Simulation summary

| crystal | space group | theory | remark | result |
|---|---|---|---|---|
| CaCu2Te2 | P-3m1 | HSE06 hybrid DFT | - | computed smallest direct gap 2.182 eV; hole mass (harmonic mean over directions) 0.264 m_e |
| Hf2Se3 | R-3 | MS-B86bl | doubtful: it includes the strain energy of another functional's geometry | formation energy -1.21 eV/atom |